First-principles data

rev-vdW-DF2 gives chlorine-assisted abstraction BH3* + Cl* → BH2* + HCl* on Mo(321) precovered with 7.2 Cl per nm² (A = 1.11 nm²) (remark: this method missed its lab check on clean surfaces' barriers; the layer rearranges into a higher form than its reference, and a lower one may exist; it binds differently on the clean surface) a transition-state energy relative to that on the clean surface, both referenced to the gas phase of 0.58 eV.
r2SCAN+rVV10//rev-vdW-DF2 predicts that (CH3)3CNH2* → CH3C(CH2)(CH3)NH2* + H* on Cp-precovered Ru(0001) (1.9 Cp/nm²) (A = 1.59 nm²) (remark: the same calculation in rev-vdW-DF2 missed its lab check on clean surfaces' barriers; the clean surface's cell may differ in width) has a transition-state energy relative to that on the clean surface, both referenced to the gas phase of 0.49 eV.